First-principles data

r2SCAN+rVV10 shifted to the HSE06 gap run on C6H8Cl8N4Pt (Pnnm) finished: photon energy at which the direct absorption coefficient reaches 1 μm⁻¹ = 3.53 eV, calculated excess of the optical onset over the energy gap = 0.18 eV, photon energy at which the direct absorption coefficient reaches 10 μm⁻¹ = 4.08 eV, α at 589 nm (direct transitions only) = 0.00 per μm, ideal solar cell efficiency for a 0.5 μm thick absorber with direct absorption only = 1.1 %
r²SCAN run on MoPdTi₆ (I4/mmm, #139) finished: mean Bader atomic volume of titanium = 14.4 Å3, mean Bader atomic volume of molybdenum = 22.4 Å3, mean Bader atomic volume of palladium = 22.5 Å3